Simulation summary

At the DFT-r2SCAN level, Rh6ZnGaSn4 (P6/mmm) (on the lattice of Co6ZnGaSn4) (remark: without LO-TO splitting) shows a maximum zone-center phonon frequency (no LO-TO splitting) of 396 cm⁻¹.
According to DFT-PBEsol, GaPO4 (F-43m) (remark: without LO-TO splitting) has a maximum zone-center phonon frequency (no LO-TO splitting) of 1162 cm⁻¹.
At the DFT-PBEsol level, ordered Sn0.125Ge0.75Si0.125 (#82) (biaxially strained by +3% in the (001) plane) (remark: without LO-TO splitting) shows a maximum zone-center phonon frequency (no LO-TO splitting) of 342 cm⁻¹.
At the DFT-PBEsol level, ZnCdH2O2F2 (#6) (remark: without LO-TO splitting) shows a maximum zone-center phonon frequency (no LO-TO splitting) of 3258 cm⁻¹.
According to DFT-r2SCAN, CdSiF6 (#148) (biaxially strained by -2% in the (10-10) plane) (remark: without LO-TO splitting) has a maximum zone-center phonon frequency (no LO-TO splitting) of 715 cm⁻¹.
At the DFT-PBEsol level, Hg2Be3S5 (#160) (remark: without LO-TO splitting) shows a maximum zone-center phonon frequency (no LO-TO splitting) of 641 cm⁻¹.
According to DFT-PBEsol, HgGa4P4Te (#160) (biaxially strained by -2.4% in the (0001) plane) (remark: without LO-TO splitting) has a maximum zone-center phonon frequency (no LO-TO splitting) of 370 cm⁻¹.
According to DFT (LDA), RbY2CsS4 (#187) (remark: without LO-TO splitting) has a maximum zone-center phonon frequency (no LO-TO splitting) of 316 cm⁻¹.
At the r2SCAN+D3(BJ) level, antifluorite Li2Te (Fm-3m) (remark: without LO-TO splitting) shows a maximum zone-center phonon frequency (no LO-TO splitting) of 314 cm⁻¹.
At the DFT-PBEsol level, ordered Mg0.8Zn0.2Se (#160) (remark: without LO-TO splitting) shows a maximum zone-center phonon frequency (no LO-TO splitting) of 328 cm⁻¹.
At the DFT-PBEsol level, CsRb3H4Se4 (#1) (under uniaxial strain of -3% in the [100] direction, other dimensions fixed) (remark: without LO-TO splitting) shows a maximum zone-center phonon frequency (no LO-TO splitting) of 2279 cm⁻¹.
According to CHGNet 0.3.0 (machine-learned potential), CdHg5Te6 (#156) (under uniaxial strain of +1.6% in the [0001] direction, other dimensions fixed) (remark: without LO-TO splitting) has a maximum zone-center phonon frequency (no LO-TO splitting) of 114 cm⁻¹.
According to DFT-r2SCAN, Y3TaS7 (#63) (remark: without LO-TO splitting) has a maximum zone-center phonon frequency (no LO-TO splitting) of 475 cm⁻¹.
According to PET-OMAD-S (machine-learned potential), RbNa2Sc3Se6 (#8) (remark: without LO-TO splitting) has a maximum zone-center phonon frequency (no LO-TO splitting) of 281 cm⁻¹.
According to DFT-HSE06, Cu2Al (#11) (remark: without LO-TO splitting) has a maximum zone-center phonon frequency (no LO-TO splitting) of 315 cm⁻¹.
At the DFT-r2SCAN level, Be2CdZn3Te6 (#156) (+4.5% shear deformation between [1-100] and [11-20]) (remark: without LO-TO splitting) shows a maximum zone-center phonon frequency (no LO-TO splitting) of 481 cm⁻¹.